DFT results

formula & symmetry & case & functional & remark & result \\
\hline
AgNi$_3$F$_7$ & Imma & - & PBE+U & - & computed gap between occupied and unoccupied bands at the sampled k-points (may overestimate the band gap, reported as 0 below 0.1 eV) 2.54 eV \\
hcp Co & P6$_3$/mmc & - & r²SCAN & doubtful & mean Fermi speed 3.596 10⁵ m/s \\
In$_2$Ga$_2$NAs$_3$ & Pm & biaxial ε$_∥$ = +0.5%, (100) plane & GGA-PBEsol & - & lattice constant a 6.516 Å; lattice constant b 3.889 Å; unit cell dimension c 6.934 Å; density 5.746 g cm⁻³; mean distance to the closest neighbouring atom 2.298 Å; distance from indium to the closest atom in its first coordination shell 2.180 Å \\
GeSi$_5$ & Cm & +2.4% (001) biaxial strain, out-of-plane dimension fixed & LDA & - & computed band gap 0.4 eV \\
Li$_3$NbS$_4$ & P$\bar{4}$3m & biaxial ε$_∥$ = +0.75%, (001) plane & PET-OMat-S (machine-learned potential) & - & strain-induced change in total energy 0.311 meV atom⁻¹; average in-plane normal stress (+ tensile, − compressive) 0.231 GPa \\
Zr$_2$Au$_3$In$_3$ & Amm2 & - & GGA-PBEsol & - & mean atomic volume 20 Å³/atom \\
In$_2$Ga$_3$AlN$_6$ & Cm & biaxial ε$_∥$ = +1.5%, (100) plane & GGA-PBEsol & - & electron effective mass m* 0.10 m_0 \\
PbCdSSe & R3m & +1% biaxial strain in the (11-20) plane & HSE06@PBE & - & computed minimum direct band gap 1.444 eV \\
MnPtGe & P42/mmc & - & MACE-MPA-0 (machine-learned potential) & without LO-TO splitting & top zone-centre optical mode 214 cm^-1 \\
BeZnO$_2$ & P3m1 & biaxial ε$_∥$ = -0.75%, (0001) plane & GGA-PBEsol & - & mean high-frequency relative permittivity 3.938; zero-frequency electronic refractive index (directional average) 1.984; birefringence (n$_e$ − n$_o$) 0.060 \\
Cd$_3$AsSb & Pm$\bar{3}$m & - & GGA-PBEsol & - & electronic density of states near the Fermi level (within about 0.2 eV) 0.890 states/eV per atom \\
Cs$_2$Pt & P6$_3$/mmc & - & LDA & - & mean atomic volume 31 Å³/atom \\